Simulation summary

| Compound | Symmetry | System | Theory | Result | experimental value |
|---|---|---|---|---|---|
| F6 Na3 Rh1 | C2/m, no. 12 | - | DFT (r2SCAN) | ρ 3.31 g/cm^3; energy of cohesion 3.93 eV atom⁻¹ | - |
| Li3 Na1 S2 | P21/m, no. 11 | - | r²SCAN+rVV10 | ρ 1.92 g/cm^3; energy of cohesion 3.45 eV atom⁻¹ | - |
| Al1 Mn1 Si1 | P4/nmm, no. 129 | - | DFT (r2SCAN) | ρ 5.11 g/cm^3; signed distance to the hull of all other phases (positive above) -51 meV atom⁻¹; energy of cohesion 4.15 eV atom⁻¹ | - |
| VFeB2 | Pmma | - | DFT (r2SCAN) | ρ 6.21 g/cm^3; signed distance to the hull of all other phases (positive above) 65 meV atom⁻¹; energy of cohesion 5.99 eV atom⁻¹; N(EF) 0.39 per eV per atom | - |
| K1 O2 V1 | Pna21, no. 33 | - | DFT (r2SCAN) | ρ 3.17 g/cm^3; signed distance to the hull of all other phases (positive above) 108 meV atom⁻¹; energy of cohesion 5.03 eV atom⁻¹ | - |
| vanadium(IV) oxide(M1) | P21/c, no. 14 | - | r²SCAN+U | ρ 4.66 g/cm^3; signed distance to the hull of all other phases (positive above) -26 meV atom⁻¹ | density 4.65 g/cm³ |
| sodium rhenate(VII) (NaReO4) | Cmcm, no. 63 | - | DFT-PBE | ρ 4.20 g/cm^3; signed distance to the hull of all other phases (positive above) -197 meV atom⁻¹; energy of cohesion 5.45 eV atom⁻¹ | NaReO4 (I41/a): density 5.24 g/cm³ |
| Ba3 O9 Sc4 | R-3m, no. 166 | - | DFT (r2SCAN) | ρ 5.30 g/cm^3; signed distance to the hull of all other phases (positive above) -14 meV atom⁻¹; energy of cohesion 6.51 eV atom⁻¹ | - |
| As3 Mn3 Ni4 | I-4m2, no. 119 | - | DFT (r2SCAN) | ρ 7.52 g/cm^3; energy of cohesion 4.01 eV atom⁻¹; N(EF) 0.336 per eV per atom | - |
| Al5 Mn4 Si3 | P4mm, no. 99 | - | DFT (r2SCAN) | ρ 4.98 g/cm^3; signed distance to the hull of all other phases (positive above) 54 meV atom⁻¹; energy of cohesion 3.99 eV atom⁻¹; N(EF) 0.20 per eV per atom | - |
| triiron tetraoxide (Fe3O4) | Imma, no. 74 | - | r²SCAN+rVV10 | ρ 5.31 g/cm^3; signed distance to the hull of all other phases (positive above) -26 meV atom⁻¹; energy of cohesion 5.42 eV atom⁻¹; N(EF) 0.34 per eV per atom | Fe3O4 (Fd-3m): density 5.18 g/cm³ (298 K), cohesive energy 4.97 eV per atom |
| Li14 O13 Si3 | P-1, no. 2 | - | DFT (r2SCAN) | ρ 2.38 g/cm^3; signed distance to the hull of all other phases (positive above) 31 meV atom⁻¹; energy of cohesion 4.90 eV atom⁻¹ | - |
| Cl2 Re3 Te4 Tl1 | P-1, no. 2 | - | r²SCAN+rVV10 | ρ 8.49 g/cm^3; signed distance to the hull of all other phases (positive above) -2 meV atom⁻¹; energy of cohesion 4.40 eV atom⁻¹ | - |
| Co1 Cu1 Sc1 Zr1 | F-43m, no. 216 | - | DFT-PBE | ρ 6.52 g/cm^3; signed distance to the hull of all other phases (positive above) 46 meV atom⁻¹; energy of cohesion 4.98 eV atom⁻¹; N(EF) 0.88 per eV per atom | - |
| In1 Ni4 Y1 | F-43m, no. 216 | - | DFT-PBE | ρ 8.27 g/cm^3; signed distance to the hull of all other phases (positive above) -38 meV atom⁻¹; energy of cohesion 4.64 eV atom⁻¹; N(EF) 0.74 per eV per atom | - |
| Li3CoH6 | Fm-3m | no spin | DFT (r2SCAN) | ρ 1.99 g/cm^3; energy of cohesion 2.70 eV atom⁻¹ | - |